Simulation summary

| Compound | Case | Theory | Remark | Result |
|---|---|---|---|---|
| gallium zinc oxide (amorphous, 2 Ga per 1 Zn) | O atom (bonded to 1 Ga and 3 Zn; 3.10 Å from the defect) at an O vacancy holding two H (charge +2; as one H on metal and a hydroxyl; the missing O was bonded to 2 Ga and 1 Zn; nearest metals Ga at 1.8 Å, Ga at 1.9 Å, Zn at 3.2 Å, Ga at 3.4 Å and Ga at 3.5 Å) | r2SCAN | such values missed their lab check; a learned potential made the glass | NQCC C_Q for ¹⁷O 3.48 MHz; EFG asymmetry parameter η 0.70 |
| cubic SrTiO₃ (Pm-3m) with W/(W+Ti) = 3.7% (6.2×10²⁰ cm⁻³) | regularly spaced neutral dopants, constrained to the pristine r2SCAN cell, no SO coupling | TASK on r²SCAN geometries | not checked against measurements | electron–dopant coupling strength (RMS matrix element × cell volume, Δk = 0.54 Å⁻¹, 0.04 eV from the CB edge) 98 eV Å³ |
| amorphous InGaZnO4 | O atom (bonded to 1 In and 2 Ga; 3.67 Å from the defect) at interstitial H (charge +1; as a hydroxyl; nearest metals Ga at 2.5 Å, Ga at 2.5 Å, In at 2.8 Å, In at 2.8 Å and Ga at 3.2 Å) | HSE06 on r²SCAN geometries | such values missed their lab check; a learned potential made the glass; includes a lasting rearrangement of the glass | NQCC C_Q for ¹⁷O 5.88 MHz |
| trivalent Si center back-bonded to two Si atoms and one O atom near the Si(001)/Al₂O₃ interface | 0.6 Å into the Si from interface 1, the upper (001) face of Si against Al2O3, total charge -1, reaction: Si-H + H in a bond of the channel → bare Si + H2 | r2SCAN | one path at one site in one model; the bonds that change differ from those named; only H's modes are counted; the same calculation in HSE06 missed its lab check | ZPE correction to E_a,fwd with ordinary hydrogen (protium) -0.153 eV; zero-point correction to the forward migration or reaction barrier for ²H -0.108 eV; zero-point energy correction to the reverse barrier for hydrogen -0.070 eV; ΔE_ZPE,rev (D) -0.050 eV; zero-point energy correction to the reaction energy, with hydrogen -0.082 eV; ZPE correction to the reaction energy (D) -0.058 eV |
| inward diffusion of O at the Al-terminated γ-TiAl(110) surface | indices of the four-atom cell, the most weakly bound atom of an adsorbed layer of 4.4 O atoms/nm² (3 per cell), with the others left on the surface, from its most stable site up to 2.15 Å deep to that 2.15 to 5 Å deep | RPBE on rescaled rev-vdW-DF2 geometries | not checked against measurements; the shallow and deep sites lie at nearly one depth; not the effective barrier, as the route passes a lower minimum that would trap the atom | E_TS − E_IS without zero-point energy 0.89 eV |
| Ta/Mo(110) (single adatom, 3% biaxial compression) | - | transition-state theory on PBEsol with r²SCAN+rVV10's prefactor | not checked against measurements | hopping rate per path in the easiest direction at 25 °C 6400 s⁻¹; hopping rate per path in the easiest direction at 100 °C 310000 s⁻¹; hopping rate per path in the easiest direction at 250 °C 2.5e+07 s⁻¹; hopping rate per path in the easiest direction at 400 °C 2.9e+08 s⁻¹ |
| Al on Si's site near the interface of Si3N4 on the polar faces of Al0.25Ga0.75N | 2.6 Å into the amorphous Si3N4 from interface 1, the metal face, (0001), of Al0.25Ga0.75N against Si3N4, at a site bonded to 4 N | HSE06 | one site in one model; the defect moves or rebonds away from this site; this method missed its lab check | isotropic 14N hyperfine parameter at the most spin-polarized atom in charge state +2 29.4 MHz |
| α-cristobalite SiO₂(101) with 4.9 Q³ silanols/nm² | O atom (in C3H9O5Si; bonded to C and Si; accepting an H bond from O; one of 2 alike) of the adsorbed product of the step O-SiMe(OMe)2* + O3 → O-Si(OMe)2(OOOMe)* (earlier: SiMe(OMe)3 binds at O-H and loses OMe as MeOH), at a coverage of 0.61/nm² | HSE06 ΔSCF on r²SCAN+rVV10 geometries | its lab check passed, but had no case like this; the product may have lower forms | O 1s core ionization energy (relative to the vacuum level of the surface with no adsorbate, calibrated using one experimental peak) 538.55 eV; XPS chemical shift of O 1s from the substrate component 0.60 eV |